Calculated properties

Within r2SCAN on an unrelaxed geometry taken from a crystal, gaseous Cu(C8H14NO)2 (C8H14NO has SMILES CC([O-])=CC(C)=NC(C)C) (from the crystal with space group C2/c, 2 formula units per primitive cell) is found to have an energy of the S = 3/2 state relative to the S = 1/2 state of 265 kJ/mol.
Within ωB97X-D3(BJ), gaseous ZrCp2 (name: bis(cyclopentadienyl)zirconium) is found to have a zero-point energy of 4.584 eV.
the asymmetric 41.0° grain boundary (1 -11 7)/(3 -3 1) (Σ57) in fcc Cu was studied in r2SCAN meta-GGA (remark: not checked against measurements; a lower structure may exist), where its grain boundary energy equals 0.98 J/m².
An Al atom (bonded to 3 C, and to 3 Ru of the surface) of intact adsorbed AlMe3 on clean Ru(0001) surface (areal coverage of 0.99 per square nanometer) was studied in r2SCAN ΔSCF on r2SCAN+rVV10 geometries (remark: not checked against measurements; at best metastable, as a reacted form is lower), where its core-level Al 2p3/2 binding-energy shift (relative to Al bonded to 3 C in gaseous AlMe3, after adding the adsorbate-free surface's work function) equals -1.67 eV, its initial-state part of the Al 2p3/2 shift (relative to Al bonded to 3 C in gaseous AlMe3, after adding the adsorbate-free surface's work function) equals 1.41 eV and its final-state (screening) part of the Al 2p3/2 shift (relative to Al bonded to 3 C in gaseous AlMe3, after adding the adsorbate-free surface's work function) equals -3.08 eV.
the gas-phase ligand exchange Cu(dmap)2 + AlH3 → CuH(dmap) + AlH2(dmap) (dmap: 1-dimethylamino-2-propoxide) was studied in ωB97X-D3(BJ), where its Cu-O distance (reacting bond in the first reactant) equals 1.88 Å, its Cu-O Mayer bond order (reacting bond in the first reactant) equals 1.17, its Hirshfeld charge on the Cu in the first reactant equals 0.57 e, its Al-H distance (reacting bond in the second reactant) equals 1.59 Å, its Al-H Mayer bond order (reacting bond in the second reactant) equals 0.95 and its Hirshfeld charge on the Al in the second reactant equals 0.49 e.
Within HSE06 hybrid DFT, vacant O site near the boundary between non-crystalline SiO2 and non-crystalline InGaZnO4 (1.6 Å into the amorphous SiO2 from interface 1, total charge +1, reaction: H in the O vacancy → the vacancy + H on a nearby anion) (remark: one path at one site in one model; may include a change elsewhere in the stack; not checked against measurements) is found to have a forward barrier of 2.04 eV, a reverse barrier of 2.32 eV and a reaction energy (final less initial state) of -0.28 eV.
Within rev-vdW-DF2, atomic Cl adsorbed on Si-terminated tetragonal MoSi2(112) precovered with 3.2 CH per nm² (slab cell with a surface area of 1.24 nm²) (remark: this method missed its lab check on clean surfaces) is found to have an adsorption energy (negative if bound) of -4.00 eV and a change in adsorption energy from the clean surface (positive if weaker) of -0.22 eV.
cyclo[CH(SiH3)CHCHCHCH] adsorbed on Si/Ti-terminated C54-TiSi2(131) (axes a < b < c) was studied in rev-vdW-DF2 (remark: this method missed its lab check on binding energies), where its harmonic free energy of adsorption at 10 Pa (200 °C) equals -0.93 eV, its harmonic free energy of adsorption at 10 Pa (300 °C) equals -0.62 eV and its harmonic free energy of adsorption at 10 Pa (400 °C) equals -0.31 eV.
Within PBEsol at r2SCAN's lattice, a Mg dopant on a Si site adjacent to a Mg dopant on a Si site in β-Si3N4 (charge state -2, C1 symmetry) (remark: the defect has a further local mode, which wasn't calculated; further local modes may be missing) is found to have a mean distance from Mg to 3 N neighbours (for the defect's Mg) of 1.926 Å.
An O atom (in C2H6InO3; bonded to C and O) of the adsorbed product of the step O-InMe2* + O3 → O-InMe(CH2-OOOH)* (earlier: InMe3 binds at O-H and loses Me as CH4) on α-cristobalite SiO2(101) with 4.9 Q³ silanols/nm² (areal coverage of 0.61 per square nanometer) was studied in PBEsol ΔSCF on r2SCAN+rVV10 geometries (remark: not checked against measurements; the product may have lower forms), where its core-level O 1s binding-energy shift (relative to O bonded to O in gaseous O3) equals -2.56 eV.
the gas-phase dissociative electron attachment e⁻ + BCl3(NCMe) → BCl3⁻ + MeCN (NCMe: acetonitrile) was studied in CCSD(T)//ωB97X-D3(BJ) (remark: not checked against measurements), where its thermochemical threshold energy at 0 K equals -0.19 eV.
the gas-phase dissociation SiMe2I⁻ → SiMe2 + I⁻ was studied in ωB97M-V//ωB97X-D3(BJ) (remark: not checked against measurements), where its dissociation energy at 0 K equals 1.14 eV.
a freestanding Hf0.5Zr0.5O2 membrane with (111) faces and 8 cation layers, derived from the polar oIII polymorph (Pca2_1) (polar axis c, Hf and Zr in alternate planes, in-plane lattice relaxed, with areas as cut, bare) was studied in r2SCAN+rVV10 (remark: not checked against measurements; includes the effect of the field from its faces' net charge), where its excess energy per surface area (mean of both faces, relative to the crystal) equals 1.743 J/m² and its energy relative to the bulk monoclinic (P21/c) phase equals 347.3 meV per cation.
Within CCSD(T)//ωB97X-D3(BJ), the gas-phase electron-impact dissociative ionization e + AsHBr → AsH⁺ + Br + 2e (remark: not checked against measurements) is found to have a thermochemical threshold energy at 0 K of 12.04 eV.
Within B3LYP-D4/C-PCM, the second transition state in the aqueous cleavage of the Si-O bond of SiF3-OB(OH)2 (a cluster model of borosilicate glass) by water (3 further explicit waters, in pure water, associative path; at this point: H transfer) is found to have a Si-O distance (bond to the leaving group) of 1.659 Å and a magnitude of the imaginary frequency of 460 cm-1.
The recoil ejection of Si from the surface of clean (100) surface of silicon with buckled dimers in a p(2×2) arrangement (kick 50° from the outward normal at a random open azimuth to the Si atom, which has 3 Si-Si bonds to the surface and is outermost, 1.18 nm² cell at 0 K) was studied in RPBE on r2SCAN geometries (remark: the same calculation in r2SCAN missed its lab check on differences between elements' cohesive energies), where its frozen-atom removal energy (to take neutral Si far away with every atom frozen) equals 5.76 eV.
Within r2SCAN meta-GGA, a Zn atom (bonded to 5 O; 3.97 Å from the defect) at interstitial H (charge -1; as a hydroxyl; nearest metals In at 2.5 Å, Zn at 2.7 Å, In at 2.7 Å, In at 2.8 Å and Zn at 3.1 Å) in amorphous phase of In-Ga-Zn-O with 3:1:1 cation stoichiometry (remark: such values missed their lab check; a learned potential made the glass; it may ionize in a larger cell; metals trap two of the electrons, and in HSE06 such forms are almost never as stable as charge +1) is found to have a quadrupole coupling C_Q of ⁶⁷Zn of -18.2 MHz and a field-gradient asymmetry η of 0.75.
An O atom (bonded to 1 In and 2 Ga; to 2 In and 2 Ga without the defect; 3.39 Å from the defect) at an O vacancy holding one H (charge -1; as H on metal; the missing O was bonded to 1 In, 1 Ga and 1 Zn; nearest metals In at 2.0 Å, Zn at 2.0 Å, Ga at 2.0 Å, Ga at 3.0 Å and Zn at 3.7 Å) in reduced-density amorphous InGaZnO4 (ρ = 4.75 g cm⁻³) was studied in r2SCAN meta-GGA (remark: such values missed their lab check; a learned potential made the glass; it may ionize in a larger cell; metals trap two of the electrons, and in HSE06 such forms are almost never as stable as charge +1), where its quadrupole coupling C_Q of ¹⁷O equals 4.73 MHz and its field-gradient asymmetry η equals 0.12.
Within DD-PBE0 on HSE06 geometries, a Zr dopant on an Al site in alpha-Al2O3 [#167] (charge -1, spin 1, about C3 symmetry, nucleus: O with 4 Al at 1.86 to 2.00 Å, 3.27 Å from the atom with the most spin, mean of 3 alike) is found to have an isotropic ¹⁷O hyperfine coupling a of -1.90 MHz, an axial ¹⁷O hyperfine coupling b (A∥ = a + 2b) of -0.43 MHz, a quadrupole coupling eQVzz/h of ¹⁷O of 2.12 MHz and a net spin on the atom (in its Voronoi cell) of 0.009 electrons.
the gas-phase dissociation Ti(allyl)Cl3 → TiCl3 + allyl was studied in PBE0-D3(BJ)//ωB97X-D3(BJ) (remark: not checked against measurements), where its bond dissociation energy at 0 K equals 1.72 eV.
gas-phase negative ion formation via e⁻ + WSF4 → WF4⁻ + S was studied in CCSD(T)//ωB97X-D3(BJ) (remark: not checked against measurements; a large triples correction), where its thermochemical threshold energy at 0 K equals 2.80 eV.
CuSe2 [Pnnm] (r2SCAN structure, axes c < a < b) was studied in HSE06 hybrid DFT, where its ballistic conductance per area (across the (111) plane) equals 0.564 ×10¹⁵ S/m².
Within transition-state theory on r2SCAN+rVV10, free-standing monolayer h-BN with one H-functionalized pore (six-atom ring vacancy, one H at each of the 6 rim sites) and a single CO molecule on the sheet (remark: not checked against measurements; rough, by a factor of ten or more; no tunnelling) is found to have a log10 of the rate of crossing the barrier through the sheet in s⁻¹ (per opening, from the gas at 1 bar, 25 °C) of -17.8, a log10 of the prefactor for crossing the barrier through the sheet in s⁻¹ (per opening, from the gas at 1 bar, 25 °C) of 4.2, a log10 of the rate of crossing the barrier through the sheet in s⁻¹ (per opening, from the gas at 1 bar, 400 °C) of -5.0 and a log10 of the prefactor for crossing the barrier through the sheet in s⁻¹ (per opening, from the gas at 1 bar, 400 °C) of 4.8.
Within rev-vdW-DF2, AlF/Al3Ti(110) adlayer system with Al termination (slab cell with a surface area of 1.4 nm²) is found to have a work function (8.6 per nm²) of 4.56 eV and a mean Bader charge per adsorbate (8.6 per nm²) of -0.12 e.